Calculated properties

r2SCAN+rVV10 predicts that CeKSe4Si [P21] has a computed least direct gap of 0.96 eV.

HSE predicts that CaHf4(PO4)6 [R-3] has a computed least direct gap of 6.86 eV, a computed band gap with spin-orbit coupling of 6.85 eV and a computed least direct gap with spin-orbit coupling of 6.85 eV.

HSE gives NdTe2Tl [R-3m] (remark: 4f levels left out) a computed least direct gap of 1.80 eV, a computed band gap with spin-orbit coupling of 0.82 eV and a computed least direct gap with spin-orbit coupling of 1.63 eV.

HSE predicts that SrTeS2 [C2/c] has a computed least direct gap of 1.53 eV, a computed band gap with spin-orbit coupling of 1.48 eV and a computed least direct gap with spin-orbit coupling of 1.54 eV.